reidite (ZrSiO4) (I41/a), N substituting for O, 6.25% N / r²SCAN / total spin magnetic moment of the cell: 1 Bohr magnetons / maximum local spin moment: 0.536 Bohr magnetons